{"formula": "clean Pt(111) surface", "case": "one impact of a neutral 4 eV Xe atom, incident angle 45° (0° = normal), undeflected path 0.97 Å from one Pt and 1.34 Å from a second, both in the top layer, sample at 0 K, depths referenced to the topmost host atom, negative outward", "xc": "r²SCAN molecular dynamics", "remark": "one trajectory, not a mean", "kinetic energy carried by the projectile 166.8 fs into the trajectory [eV]": 1.92, "kinetic energy carried by the projectile 172.8 fs into the trajectory [eV]": 1.89, "kinetic energy carried by the projectile 244.8 fs into the trajectory [eV]": 2.59, "kinetic energy carried by the projectile 280.8 fs into the trajectory [eV]": 2.65, "kinetic energy carried by the projectile 316.8 fs into the trajectory [eV]": 2.63, "kinetic energy carried by the projectile 388.8 fs into the trajectory [eV]": 2.56}
{"formula": "gaseous diethylselenium (SeEt2)", "case": "Se atom (bonded to 2 C), free molecule", "xc": "HSE06 ΔSCF on r²SCAN+rVV10 geometries", "remark": "its lab check passed, but lacked some of these elements; its calibration, in a metal, may not carry over", "vacuum-referenced Se 3d5/2 core-level binding energy calibrated against one experimental peak [eV]": 60.80}
{"formula": "isolated Se⁰–Hg⁰ atom pair", "case": "lowest-energy state found, μ > 0 for Hg(δ+) polarity", "xc": "scalar-relativistic r²SCAN", "electric dipole moment μ(r = 2.4 Å) [D]": 0.93}
{"formula": "second transition state in the aqueous cleavage of the Zn-O bond of Zn(OH)(H2O)2-OGa(OH)2(H2O) (a cluster model of an oxide of In, Ga, Zn or Sn, such as IGZO or ITO) by F⁻", "case": "3 further explicit waters, etchant at 1 mol/L, a path on which the metal first binds the new group; at this point: Zn-O breaks", "xc": "ωB97M-V/SMD//B3LYP-D4", "q_IAO(central Zn) [e]": 1.56, "net atomic charge of the leaving O from IAO population analysis [e]": -0.96}
{"formula": "aqueous Sn-O scission with H2SO4 as the etching species (Sn(OH)3-OSn(OH)3 cluster for SnO2)", "case": "3 extra explicit H2O, [preassociated etchant] = 1 M, via initial coordination of the entering group to the metal", "xc": "ωB97M-V/C-PCM//B3LYP-D4", "remark": "this method missed its lab check; includes the metal's uptake of water; the metal may hold too few waters; forms with a further bridge, which can be much lower, were left out", "free energy of the pre-reaction complex with respect to the isolated reactants at 25 °C [kJ/mol]": -117.0, "Gibbs energy of activation Δ‡G for TS1 measured from the isolated reactants (formation of the Sn-O bond, 25 °C) [kJ/mol]": -83.5, "Gibbs free energy of the first intermediate (bond intact, new non-water ligand on the metal) relative to the separated reactants at 25 °C [kJ/mol]": -158.3, "ΔG of the second intermediate vs. separated reactants (bond intact, new ligand other than H2O on the metal, 25 °C) [kJ/mol]": -93.1, "G(TS3, Sn-O breaking) − ΣG(isolated reactants) at 25 °C [kJ/mol]": -94.7, "Gibbs free energy of the product complex relative to the separated reactants at 25 °C [kJ/mol]": -95.2}
{"formula": "CCN* → C2* + N* on the Al-terminated RuAl(100) surface", "xc": "rev-vdW-DF2", "remark": "a much lower path may exist", "breaking C-N bond distance at the TS [Å]": 1.82, "TS imaginary mode frequency with a frozen slab (absolute value) [cm-1]": 412, "net Bader charge of the adsorbate at the transition state [e]": -3.51, "ZPE(TS) − ZPE(reactant state) [eV]": -0.09}
{"formula": "clean Mo(110) surface", "case": "Ti atom (in C6H18N3Ti; bonded to 3 N, and to 2 Mo of the surface) of the adsorbed product of the step Ti(NMe2)4 → Ti(NMe2)3* + NMe2*, adsorbed at an areal density of 0.89/nm²", "xc": "RPBE ΔSCF on r²SCAN+rVV10 geometries", "remark": "not checked against measurements; the product may have lower forms; less sure for a transition metal in a compound", "core-level Ti 2p3/2 binding-energy shift (relative to Ti bonded to 4 N in gaseous Ti(NMe2)4, after adding the adsorbate-free surface's work function) [eV]": -1.56}
{"formula": "amorphous In-Ga-Zn oxide (In:Ga:Zn = 1:1:2)", "case": "defect-free, quenched sample 5", "xc": "HSE06 ΔSCF on r²SCAN geometries", "remark": "such values missed their lab check; a learned potential made the glass", "change in mean BE(O 1s) − mean BE(In 3d) vs. crystalline In2O3 [eV]": 0.19, "change in the site-averaged binding-energy spacing ΔE_B(O 1s − Ga 2p) on going from crystalline β-Ga2O3 to the sample [eV]": -0.26, "change in mean BE(O 1s) − mean BE(Zn 2p) vs. crystalline ZnO [eV]": -0.30}
{"formula": "oxygen-vacancy–nitrogen complex near the interface of an amorphous Al2O3 film on amorphous In3GaZn2O8", "case": "0.6 Å from interface 2 on the amorphous In3GaZn2O8 side", "xc": "HSE06", "remark": "one site in one model; shallow levels aren't counted; includes a wider rearrangement of the stack", "stable defect charge at E_F − E_V = 0, with E_V that of a-In3GaZn2O8 [e]": 3, "stable charge state at the CBM of amorphous In3GaZn2O8 [e]": -1}
{"formula": "tetragonal (P42/nmc) Hf0.5Zr0.5O2 with Gd on 6.25% of the cation sites, Ge on 3.12% of the cation sites and compensating vacancies on 1.56% of the O sites", "case": "stress-free, one quasi-random Zr15Hf14Gd2GeO63 cell", "xc": "r²SCAN+rVV10", "average AIM (Bader) charge of Gd [e]": 2.23, "average AIM (Bader) charge of Hf [e]": 2.74, "average AIM (Bader) charge of Zr [e]": 2.69, "average AIM (Bader) charge of Ge [e]": 2.50, "average AIM (Bader) charge of O [e]": -1.36}
{"formula": "WSi2", "sg": "I4/mmm, No. 139", "case": "substitutional Al on the Si site at a stacking fault on the (110) plane, one half-crystal displaced by 1/4[1-11] relative to the other", "xc": "RPBE on r²SCAN geometries", "remark": "not checked against measurements", "E_seg at the site nearest the fault plane, negative for binding [eV]": -0.165}
{"formula": "alpha-Sb2Te3", "case": "W interstitial defect (W_i), Δμ_i = 0 for all elements, relative to the elemental phases", "xc": "rev-vdW-DF2 with HSE06 band edges", "remark": "an unsure finite-size correction; a lower state may be missing; not checked against measurements", "defect formation energy E^f for a mid-gap Fermi level [eV]": 3.07, "equilibrium charge state for a mid-gap Fermi level [e]": 2}